According to GGA-PBEsol, Sr2TiO3F2 in P4/nmm has a mean atomic volume of 13.8 Å³ per atom.
According to PET-OMat-S (machine-learned potential), a C(As) center in GeAs2Te4 in R-3m, No. 166 (1 in every 8 substituted) (remark: doubtful: it includes the strain energy of another functional's geometry) has a substitutional energy of 3.37 eV.
At the r²SCAN+rVV10+SOC level, a neutral V(Au) center (site 1 of 3) in La2Au4Al3Si in P-4m2, No. 115 (30-atom host supercell) shows a density of states within about 0.4 eV of the Fermi energy of 0.461 states/eV per atom.
According to LDA, a Cl(S) center (site 4 of 4) in RbIn5S8 in C2/m, No. 12 (1 in every 16 substituted) (remark: doubtful: it includes the strain energy of another functional's geometry) has a substitutional energy of -0.18 eV.
At the HSE level, the (0001) surface plane of TaRu3 in R-3m, No. 166 (8.8 Å slab) shows an E_vac − E_F of 4.52 eV.
At the r²SCAN level, Ti2Pt3Ni3 in Pmmm shows a mean atomic volume of 13.3 Å³ per atom.
According to r²SCAN, SrPtPoO6 in P312, No. 149 has a formation enthalpy of -1.37 eV per atom.
At the HSE06+D3(BJ) level, Sr2SCl2 in C2/m shows a mean atomic volume of 28.5 Å³ per atom.
According to HSE, a neutral V(Zr) center (site 2 of 3) in Zr3Ta2Ti3Si8 in Pm, No. 6 (pure-element reservoirs, 32-atom supercell) (remark: doubtful: it includes the strain energy of another functional's geometry) has an E_f of 3.42 eV.
According to r²SCAN, a neutral K(Ag) center in KAg2FeV2O8 in P-3, No. 147 (pure-element reservoirs, 42-atom supercell) (remark: not the ground state) has an E_f of -2.66 eV.
At the TM level, the (010) surface plane of RbVCl6 in C2/m, No. 12 (17.2 Å slab) shows an EA of 6.27 eV.
According to GGA-PBEsol, MgAg8Sn2 in C2/m, No. 12 has an elastic Debye temperature θ_D of 198.7 K.